According to MACE-MPA-0 (machine-learned potential), the (10-10) surface of TiS (space group P63/mmc) (8.3 Å film) has an E_surf of 0.95 J/m^2. At the GGA-PBEsol level, the (10-10) surface plane of 2H-germanium carbide (d_slab = 8.4 Å, hydrogen termination) shows a slab thickness between the outermost non-H nuclei of 6.497 Å and a minimum interatomic distance excluding H atoms of 1.968 Å.